DFT results

Q: What does HSE06-D3(BJ)//r²SCAN+rVV10 give for the reaction SiH2Cl* → SiH2* + Cl* (decomposition of an adsorbed fragment; the group's Cl moves to a surface Si atom that is three or more bonds from its site, and its Si atom bonds to a surface Si atom that is two bonds from its site) at the two atoms of one dimer (Si-SiH2Cl and Si-Cl) on otherwise clean Si(001)-2x1 strained in plane by +1.5% (in-plane supercell area 2.44 nm²) (remark: r2SCAN+rVV10 missed its lab check on barriers; a bare dimer is flat rather than buckled in some state; on this stretched face a flat dimer may be lower; the path was followed in a higher electronic state)?
A: The barrier height with respect to the start of the path is 0.87 eV, the ΔE‡_rev is 1.48 eV and the ΔE‡_overall, largest rise from any state to a subsequent one is 0.87 eV.

Task: estimate the HISS result for a Si DB backed by three Si atoms near the Si(001)/HfO2 interface (0.7 Å into the Si from interface 2, the lower (001) face of Si against HfO2, total charge 0, reaction: Si• + HCl → Si-Cl + H) (remark: one path at one site in one model; the bonds that change differ from those named; the released atom ends up bonded, not free; an end point may not be fully relaxed; not checked against measurements).
Answer: EIS relative to neutral DB + HCl(g) 0.45 eV, ETS − E(DB⁰) − E(HCl, gas) 0.64 eV and E(separated products) − E(separated reactants) 0.25 eV

Task: estimate the r²SCAN+rVV10 result for wurtzite Al0.75Sc0.25N with La on 16.7% of the cation sites ((0001) film at -2% biaxial strain, one quasi-random Al28Sc12La8N48 cell, single domain).
Answer: clamped-ion piezoelectric stress constant e33 -0.75 C/m2, internal-strain contribution to the piezoelectric constant e33 2.18 C/m2 and C33 at fixed internal atomic coordinates 353 GPa

Q: What does transition-state theory on r²SCAN+rVV10 give for the reaction O-HfBr3* + H2S → O-HfBr2(SH)* + HBr (co-reactant's ligand exchange; following O-H* + HfBr4 → O-HfBr3* + HBr; the grafted Hf is bonded to one O and one OH of the surface) on hydroxylated (101) surface of α-cristobalite SiO2, 4.9 OH nm⁻², all single silanols (in-plane supercell area 1.63 nm²) (remark: this method missed its lab check on barriers; the products lie above the transition state)?
A: The log10 of the rate coefficient in s⁻¹ for crossing the barrier out of the adsorbed state at 300 °C is 4.1 and the log10 of the rate coefficient in s⁻¹ for crossing the barrier out of the adsorbed state at 400 °C is 5.2.